First-principles data

Task: estimate the PBEsol result for Pt2Ge3 in P-3m1.
Answer: formation energy -0.25 eV/atom

Task: estimate the PBEsol result for TaCo2Ag in P4/mmm.
Answer: formation energy 0.05 eV/atom